First-principles data

crystal & symmetry & case & method & remark & result \\
\hline
(10-11) Co3Hf2Sc2 surface & R-3m & 11.2 Å thick film & PBEsol & - & density of states within about 0.2 eV of the Fermi level 0.693 states/eV per atom \\
AsS2 & P2_1 & point defect Co_{S} (site 3 of 8), site fraction 1/16 & r2SCAN+rVV10 & - & net spin moment of the cell 1 μB; largest spin moment on one atom 1.307 μB \\
VTaGe & Pnma & - & AM05 & - & density of states within about 0.4 eV of the Fermi level 0.484 states/eV per atom \\
PtPd7W2Mo2 & Pmm2 & - & LDA & doubtful: it includes the strain energy of another functional's geometry & energy of mixing from MoWPt4 and MoWPd4 in the Pmmn structure -6.010 meV/atom \\
Zn3Cd3Mg2S8 & Pm & - & RS-DDH & - & theoretical widest gap near the Fermi level 3.206 eV; theoretical gap between filled and empty levels 3.206 eV \\
Hg2CdZnS3Se & Pm & - & mBEEF & - & formation energy -0.47 eV per atom \\
KNaTa2O6 & Amm2 & neutral O vacancy (2-fold site), 40-atom cell & r2SCAN & - & mean outward shift of the defect site's first shell of neighbours 0.060 Å; largest shift of a host atom 0.134 Å \\
(1 0 0) Cu2GeSSe2 surface & Cmc2_1 & 5.8 Å thick film & BLYP & - & theoretical band gap 0.93 eV \\
(10-10) InMgCa surface & P-62m & 6.9 Å thick film & PBEsol & - & work function 3.07 eV \\
Ni4IrSc5 & P4/mmm & - & vdW-DF-cx & - & density of states within about 0.2 eV of the Fermi level 0.613 states/eV per atom \\
IrBa & P6_3/mmc & point defect C_{i}⁰, 32-atom supercell & PBEsol & doubtful & density of states within about 0.4 eV of the Fermi level 0.570 states/eV per atom \\
(10-10) AuNa2Rb3Sb2 surface & R-3m & 8.3 Å thick film & HISS & doubtful: it includes the strain energy of another functional's geometry & surface energy 0.47 J/m² \\
Al4Pt2RhRu & P4mm & point defect Mn_{Ru}, site fraction 1/4 & BLYP & - & density of states within about 0.4 eV of the Fermi level 0.377 states/eV per atom; spin polarisation near the Fermi level -17.73 %; net spin moment of the cell 2.121 μB; largest spin moment on one atom 2.200 μB \\
LiNbO3-type ZnGeO3 & - & point defect Nb_{Ge}, site fraction 1/8 & PBEsol+DMFT & - & largest lasting moment of a d shell in the paramagnet 0.871 μB; largest instantaneous moment of a d shell 1.483 μB \\
(0001) AlPd2Sc4 surface & R-3m & 7.3 Å thick film & PBEsol+DMFT & - & theoretical band gap 0.00 eV \\
W2Ta3 & I4/mmm & point defect H_{i}⁰, 25-atom supercell & PBEsol & - & density of states within about 0.4 eV of the Fermi level 0.808 states/eV per atom \\
UCo2Si2 & Fmmm & neutral U vacancy, 30-atom cell & LDA & - & density of states within about 0.4 eV of the Fermi level 1.549 states/eV per atom; spin polarisation near the Fermi level 7.57 %; net spin moment of the cell 2.071 μB; largest spin moment on one atom 1.018 μB \\
(0 1 0) PbHfSr2O6 surface & P2_1/c & 8.8 Å thick film & HSE06 & - & theoretical smallest direct gap 3.247 eV \\
(11-20) AlAuSr2 surface & R3m & 9.0 Å thick film & HSE06 & doubtful: it includes the strain energy of another functional's geometry & surface energy 0.63 J/m² \\
Hg4MgSTe4 & Imm2 & - & LDA & - & theoretical gap between filled and empty levels 0.000 eV \\
(1 0 0) SnHg2SiAs4 surface & I-4 & 15.0 Å thick film & PBEsol & - & electron affinity 4.27 eV \\
PdFr2H6 & Fm-3m & point defect V_{H}⁰, 36-atom supercell, referenced to the pure elements & HSE06 & - & formation energy 0.85 eV \\
GaFe5Ge2 & I4/mmm & point defect V_{Fe}⁰ (next to 8 Fe), 32-atom supercell & GAM & - & density of states within about 0.4 eV of the Fermi level 0.970 states/eV per atom; spin polarisation near the Fermi level -59.50 %; net spin moment of the cell 40.58 μB; largest spin moment on one atom 2.730 μB \\
(11-20) In2Cd2O5 surface & R3m & 5.3 Å thick film & PBEsol & - & ionization potential 5.48 eV \\